- reactant adduct in the vapor-phase ligand-exchange step HfH3I + AlH3 → HfH4 + AlH2I, S = 0: ωB97X-D3(BJ) length of the Hf–I bond that is cleaved in the reaction 2.67 Å, Mayer bond order (MBO) of the Hf–I bond cleaved during the reaction 1.14, length of the Al–H bond that is cleaved in the reaction 1.68 Å, Mayer bond order (MBO) of the Al–H bond cleaved during the reaction 0.58, Hf-H bond distance (bond that forms during the reaction) 2.07 Å, Mayer bond order of the Hf–H bond formed in the reaction 0.38
- precursor complex for the gas-phase HfI4 + SiHCl → Hf(SiHClI)I3 insertion, S = 0: ωB97X-D3(BJ) length of the Hf–I bond that is cleaved in the reaction 2.76 Å, Mayer bond order (MBO) of the Hf–I bond cleaved during the reaction 0.79, Hf-Si bond distance (bond that forms during the reaction) 3.32 Å, Mayer bond order of the Hf–Si bond formed in the reaction 0.20, Si-I bond distance (bond that forms during the reaction) 2.69 Å, Mayer bond order of the Si–I bond formed in the reaction 0.68